According to PBEsol, Fe4 Ir1 (I4/m) has a K0 of 211 GPa. According to r2SCAN, the Lu1 Nb1 O4(001) surface (C2/m) (6.7 Å film) has a conduction band minimum below the vacuum level of 3.33 eV. According to PBEsol, a neutral Cl vacancy (2-fold site) in Cs2AgCl7 (C2/m) (30-atom cell) has a M_tot per cell of 1 μB and a maximum spin magnetic moment on a single atom of 0.238 μB. According to r2SCAN, a neutral V(Cu) center (site 2 of 3) in Al6 Cu5 Ni1 (Cmmm) (36-atom cell) (remark: doubtful: a label or description may not fit the structure that was computed) has a mean outward NN displacement Δr around the defect of -0.041 Å. At the r2SCAN level, the Bi1 Ca1 Na3 Sb2 Sr2(010) surface (Amm2) (7.0 Å film) (remark: doubtful: it includes the strain energy of another functional's geometry) shows a surface energy σ of 0.69 J/m². At the HSE06+D3(BJ) level, a neutral Sb vacancy (site 3 of 3) in ScSb3Se4Te2 (P1) (30-atom cell, from the pure elements) (remark: doubtful: it includes the strain energy of another functional's geometry) shows a formation energy of 2.63 eV. According to BEEF-vdW, Hf1 Sc2 Ti1 Zr4 (P4/mmm) has a D(E) averaged from about 0.4 eV below to about 0.4 eV above EF of 1.525 states/eV per atom. According to HSE06, a neutral V(Se) center (site 2 of 3) in S4 Se3 Te1 Zn8 (P3m1) (48-atom cell) has a mean outward NN displacement Δr around the defect of -0.373 Å and a maximum atomic displacement in the host lattice of 0.469 Å.